We ran r²SCAN+rVV10//rev-vdW-DF2 on SiI$_{2}$OC(CH$_{3}$)(CHC(CH$_{3}$)(O))_ad → acac_ad + SiI$_{2}$_ad on RuSi(110) (CsCl prototype, Ru/Si termination) (acac: acetylacetonate) (remark: the same calculation in rev-vdW-DF2 missed its lab check) and found that its transition-state energy relative to the adsorbed reactant is 1.25 eV.
When the dissociation step *CH$_{2}$CCH$_{2}$ → *CH$_{2}$C + *CH$_{2}$ on the (111) facet of Cu is calculated with optB88-vdW//rev-vdW-DF2 (remark: the same calculation in rev-vdW-DF2 missed its lab check), the transition-state energy relative to the adsorbed reactant is 1.33 eV and the E$_{TS}$ relative to the gas-phase reactant is 0.76 eV.
We ran RPBE//rev-vdW-DF2 on Al(C$_{2}$H$_{5}$)(CH$_{3}$O)* → Al(C$_{2}$H$_{5}$)* + CH$_{3}$O* on Al-terminated Al$_{3}$Ta(110) (remark: the saddle has no imaginary mode on a rigid slab) and found that its transition-state energy relative to the adsorbed reactant is 0.60 eV.
We ran optB88-vdW//rev-vdW-DF2 on splitting of chemisorbed SiCHCH$_{2}$ into adsorbed CH$_{2}$CH and a silicon adatom on Al-terminated θ-CuAl$_{2}$(001) (remark: the same calculation in rev-vdW-DF2 missed its lab check; the surface itself rearranges) and found that its transition-state energy relative to the adsorbed reactant is 0.60 eV.
When the reaction SiF3* → SiF2* + F* on Si/Ti-terminated C54-TiSi2(131) (axes a < b < c) is calculated with RPBE//rev-vdW-DF2, the transition-state energy relative to the adsorbed reactant is 0.10 eV.
We ran optB88-vdW//rev-vdW-DF2 on the decomposition of surface-bound N$_{2}$ to 2 surface-bound nitrogen atoms on Ir(211) already carrying 11.0 F per nm² (slab cell with a surface area of 1.09 nm²) (remark: the same calculation in rev-vdW-DF2 missed its lab check on clean surfaces' barriers; the layer rearranges into a higher form than its reference, and a lower one may exist; the barrier may be too high, as the path starts above the reactants' lowest state) and found that its transition-state energy relative to the adsorbed reactant is 2.30 eV and its reverse barrier referenced to the products adsorbed separately is 0.45 eV.
We ran r²SCAN+rVV10//rev-vdW-DF2 on the surface reaction Rh(CO)$_{4}$_ads → Rh(CO)$_{3}$_ads + CO_ads on Rh(111) with an O precoverage of 4.0 × 10¹⁴ atoms/cm² (slab cell with a surface area of 1.01 nm²) (remark: the same calculation in rev-vdW-DF2 missed its lab check on clean surfaces' barriers; a ligand is bound by another atom than usual; the layer rearranges into a higher form than its reference, and a lower one may exist; the search may have missed a lower arrangement of the layer; the slab's lower magnetic state isn't used) and found that its transition-state energy relative to the adsorbed reactant is 0.17 eV.
We ran rev-vdW-DF2 on CH$_{3}$CCH* → CH$_{3}$CC* + H* on Ru(10$\bar{1}$1) (remark: this method missed its lab check) and found that its transition-state energy relative to the adsorbed reactant is 0.45 eV and its E$_{TS}$ relative to the gas-phase reactant is -2.86 eV.
When MoN(CO)3* dissociation to Mo(CO)3* and N* on β-Mo2N(001) (Mo/N termination) is calculated with optB88-vdW//rev-vdW-DF2 (remark: the same calculation in rev-vdW-DF2 missed its lab check), the transition-state energy relative to the adsorbed reactant is 0.46 eV.
When the reaction Al(C2H5)3* → Al(C2H5)2* + C2H5* on Al/Ni-terminated NiAl(110) precovered with 3.2 C2H5 per nm² (0.94 nm² cell) is calculated with optB88-vdW//rev-vdW-DF2 (remark: the same calculation in rev-vdW-DF2 missed its lab check on clean surfaces' barriers; the saddle has no imaginary mode on a rigid slab), the transition-state energy relative to the adsorbed reactant is 0.15 eV, the E$_{TS}$ relative to the gas-phase reactant is -0.88 eV and the change in transition-state energy from the clean surface, with both energies relative to the gas is 0.10 eV.
We ran RPBE//rev-vdW-DF2 on SiCl$_{2}$N(CH$_{3}$)$_{2}$(a) → SiClN(CH$_{3}$)$_{2}$(a) + Cl(a) on the Si-terminated (111) face of NiSi$_{2}$ and found that its transition-state energy relative to the adsorbed reactant is 0.89 eV.
We ran rev-vdW-DF2 on CH$_{3}$I(a) → CH$_{3}$(a) + I(a) on the Si-terminated (111) face of CoSi$_{2}$ (remark: this method missed its lab check) and found that its transition-state energy relative to the adsorbed reactant is 0.72 eV and its E$_{TS}$ relative to the gas-phase reactant is 0.27 eV.
When the reaction CH4* → CH3* + H* on Al-terminated RuAl(100) precovered with 5.6 CH3 per nm² (slab cell with a surface area of 1.07 nm²) is calculated with optB88-vdW//rev-vdW-DF2 (remark: the same calculation in rev-vdW-DF2 missed its lab check on clean surfaces' barriers), the transition-state energy relative to the adsorbed reactant is 1.57 eV, the E$_{TS}$ relative to the gas-phase reactant is 1.36 eV and the change in transition-state energy from the clean surface, with both energies relative to the gas is -0.05 eV.
When the reaction SiHBr* → SiH* + Br* on Si-terminated tetragonal MoSi2(112) is calculated with RPBE//rev-vdW-DF2, the transition-state energy relative to the adsorbed reactant is 0.16 eV.
When the surface reaction CH$_{3}$CHCH$_{2}$_ads → CH$_{3}$CHCH_ads + H_ads on RhAl(110), Al/Rh termination is calculated with optB88-vdW//rev-vdW-DF2 (remark: the same calculation in rev-vdW-DF2 missed its lab check), the transition-state energy relative to the adsorbed reactant is 0.73 eV and the E$_{TS}$ relative to the gas-phase reactant is -0.25 eV.
We ran optB88-vdW//rev-vdW-DF2 on the reaction SiH3OCH(CH2N(CH3)2)(CH3)* → dmap* + SiH3* on Ni/Si-terminated NiSi(010) (axes b < a < c) (dmap: 1-dimethylamino-2-propoxide) (remark: the same calculation in rev-vdW-DF2 missed its lab check; the saddle has no imaginary mode on a rigid slab; the barrier may be too low, as DFT didn't follow the whole path; it probably has a faster way to split; the top lies below the separated reactants or products) and found that its transition-state energy relative to the adsorbed reactant is -0.05 eV and its E$_{TS}$ relative to the gas-phase reactant is -1.56 eV.
We ran r²SCAN+rVV10//rev-vdW-DF2 on AlH$_{3}$(a) → AlH$_{2}$(a) + H(a) on the Al-terminated (110) face of Al$_{3}$Ti (remark: the same calculation in rev-vdW-DF2 missed its lab check) and found that its transition-state energy relative to the adsorbed reactant is 0.32 eV and its E$_{TS}$ relative to the gas-phase reactant is -1.88 eV.
We ran rev-vdW-DF2 on C$_{2}$H$_{2}$* → CHC* + H* on Mo(111) (remark: this method missed its lab check) and found that its transition-state energy relative to the adsorbed reactant is 0.51 eV and its E$_{TS}$ relative to the gas-phase reactant is -2.98 eV.
We ran optB88-vdW//rev-vdW-DF2 on Ta(CH$_{3}$)Cl* dissociation to Ta(CH$_{3}$)* + Cl* over ε-TaN(10$\bar{1}$1) with N termination (remark: the same calculation in rev-vdW-DF2 missed its lab check) and found that its transition-state energy relative to the adsorbed reactant is 0.59 eV.
When the surface reaction Ti(NH$_{3}$)Cl$_{2}$_ads → Ti(NH$_{2}$)Cl$_{2}$_ads + H_ads on TiN(100), N/Ti termination is calculated with optB88-vdW//rev-vdW-DF2 (remark: the same calculation in rev-vdW-DF2 missed its lab check), the transition-state energy relative to the adsorbed reactant is 0.74 eV.
We ran r²SCAN+rVV10//rev-vdW-DF2 on dissociation of adsorbed CH into adsorbed C and H atoms on the Al/Co-terminated CoAl(110) surface (remark: the same calculation in rev-vdW-DF2 missed its lab check; the slab's lower magnetic state isn't used) and found that its transition-state energy relative to the adsorbed reactant is 0.85 eV.
We ran optB88-vdW//rev-vdW-DF2 on CH$_{2}$CHCH$_{2}$* → CH$_{2}$CHCH* + H* on Ni(111) (remark: the same calculation in rev-vdW-DF2 missed its lab check) and found that its transition-state energy relative to the adsorbed reactant is 0.60 eV.
When CH$_{3}$CH$_{2}$CH* → CH$_{3}$CH$_{2}$C* + H* on Co(0001) is calculated with RPBE//rev-vdW-DF2, the transition-state energy relative to the adsorbed reactant is 0.13 eV.
We ran rev-vdW-DF2 on the reaction Al(N(CH3)2)(CH3)* → Al(CH3)* + N(CH3)2* on W(110) (remark: this method missed its lab check) and found that its transition-state energy relative to the adsorbed reactant is 0.30 eV.